Calculated properties

formula & symmetry & case & functional & bulk modulus [GPa] \\
\hline
zirconium(IV) selenide & R$\bar{3}$m, rhombohedral & constrained to the SnSe$_{2}$ lattice & vdW-DF2 & 22 \\